Calculated properties

Task: estimate the rev-vdW-DF2 result for the band of the antisymmetric Hf-Cl stretch of Cl bonded to Hf (mixed with the symmetric Hf-N stretch of NH2 bonded to Hf and Si; one mode per cell) at the reacting site after the step N-H* + HfCl4 → N-HfCl3* + HCl on (101) facet of SiO2 (α-cristobalite) terminated by NH2 at an areal density of 4.9 nm⁻² (computational cell 1.6 nm² in area) (remark: not checked against measurements; one of several forms of this termination; the product may have lower forms; less sure, as it couples to atoms that were held).
Answer: integrated IR absorption intensity per cell, polarised along the surface normal 11 km/mol

Q: What does rev-vdW-DF2//r2SCAN+rVV10 give for MoF6 on aminated m-HfO2(001) with 3.8 nm⁻² of bridging NH2 and 3.8 nm⁻² of bridging OH (molecularly adsorbed at 0.95 per nm²) (remark: not checked against measurements; the surface is metastable, as it has a lower form; at best metastable, as a reacted form is lower in r2SCAN+rVV10)?
A: The adsorption energy, negative when adsorption is favourable is -0.88 eV.